{"formula": "post-titanite CaGe2O5", "case": "K-on-Ca substitution, 1 out of 4", "xc": "MACE-MPA-0 (machine-learned potential)", "ΔE_sub [eV]": 5.0}
{"formula": "Hf3TaAl2C2", "sg": "#156", "case": "Sc-on-Hf substitution (site 2 of 3), 1 out of 12", "xc": "r²SCAN+SOC", "remark": "doubtful: it includes the strain energy of another functional's geometry", "ΔE_sub [eV]": 0.5}
{"formula": "Ca3Hf2TaN6", "sg": "C2/m", "case": "Zr substituting for Hf, 1 in 6", "xc": "DFT (PBEsol)", "remark": "doubtful: it relaxed to a cell whose proportions differ from the given one's by over 8%", "ΔE_sub [eV]": 0.1}
{"formula": "Y2RuIr3Si4", "sg": "#115", "case": "Ge-on-Si substitution (site 2 of 3), 1 out of 16", "xc": "PET-OMAD-S (machine-learned potential)", "ΔE_sub [eV]": 0.7}
{"formula": "Nb2VMo", "sg": "#216", "case": "Zr-on-vanadium substitution, 1 out of 8", "xc": "r2SCAN meta-GGA", "ΔE_sub [eV]": 0.5}
{"formula": "Mg3Zn5S5Te3", "sg": "#156", "case": "Sb-on-S substitution (site 5 of 5), 1 out of 15", "xc": "SevenNet-0+D3(BJ) (machine-learned potential)", "ΔE_sub [eV]": 2.0}
{"formula": "SrGa4O7", "sg": "#15", "case": "Sn-on-Ga substitution (site 1 of 2), 1 out of 8", "xc": "OFR2", "remark": "doubtful: it includes the strain energy of another functional's geometry", "ΔE_sub [eV]": 2.3}
{"formula": "Ti3Sn", "sg": "#221", "case": "Na-on-Sn substitution, 1 out of 8", "xc": "r²SCAN-L", "remark": "doubtful: it includes the strain energy of another functional's geometry", "ΔE_sub [eV]": 3.5}